Computed values

## elementary step HCOOH* → HCOO* + H* on Cl-covered Ru(0001) with 5.9 preadsorbed Cl atoms per nm², in-plane cell area 1.02 nm²
RPBE//rev-vdW-DF2 results
remark: any barrier to entering the layer is left out
Ea,app (from the gas-phase reactant): 0.47 eV

## Mo(C6H6)2* → Mo(cyclo[CCHCHCHCHCH])(C6H6)* + H* on CO-precovered Mo(321) (6.6 CO/nm²), in-plane cell area 1.67 nm²
rev-vdW-DF2 results
remark: this method missed its lab check on clean surfaces' barriers
Ea,app (from the gas-phase reactant): -2.89 eV